{"compound": "delta-tungsten carbide", "system": "+0.75% (112̄0) biaxial strain", "method": "DFT-r2SCAN", "strain perpendicular to the (112̄0) plane [%]": -0.411}
{"compound": "FeMn₅", "space_group": "Amm2", "method": "DFT-PBEsol", "remark": "doubtful: the reference from which the result counts may be unsound", "formation energy [eV atom⁻¹]": 0.0}
{"compound": "F₈SrY₂", "space_group": "P4/mmm", "method": "mBEEF", "formation energy [eV atom⁻¹]": -4.3}
{"compound": "Co₂FeNi₂", "space_group": "R3m", "system": "+0.75% (0001) biaxial strain", "method": "DFT-PBEsol", "mean atomic volume [Å^3/atom]": 11}
{"compound": "Cl₆Ge₂Pb", "space_group": "C2/m", "system": "-3% [100] uniaxial strain", "method": "DFT-r2SCAN", "hole effective mass (harmonic mean over directions) [m_e]": 2.385}
{"compound": "Al₄Rh₂Ru", "space_group": "R3m", "system": "+2% (0001) biaxial strain", "method": "DFT-HSE06", "calculated band-gap energy [eV]": 0.0}
{"compound": "CCrTaZr", "space_group": "P6̄m2", "method": "BEEF-vdW", "magnetic moment [μB per atom]": 0.2}
{"compound": "NbU₂", "space_group": "I4/mmm", "method": "DFT-HSE06", "average DOS within approximately ±0.2 eV of the Fermi level [states/eV per atom]": 1.535, "Fermi-surface average of vF [10⁵ m/s]": 2.941}
{"compound": "Mn₂NiTa₃", "space_group": "Cmmm", "method": "MACE-MPA-0 (machine-learned potential)", "bulk modulus B [GPa]": 225}
{"compound": "Al₁₀MgO₁₆", "space_group": "R3m", "system": "+1.6% [11̄00] uniaxial strain", "method": "GW (G0W0@r²SCAN)", "calculated band-gap energy [eV]": 7.5}
{"compound": "Si₆TaV₂", "space_group": "C222", "method": "PBEsol+DMFT", "maximum long-time d-shell magnetic moment in the paramagnetic phase [μB]": 0.213, "maximum instantaneous local moment of a d shell [μB]": 1.840, "QP mass enhancement": 1.164}
{"compound": "Ir₂Nb", "space_group": "P6/mmm", "method": "DFT-r2SCAN", "formation energy [eV atom⁻¹]": -0.3}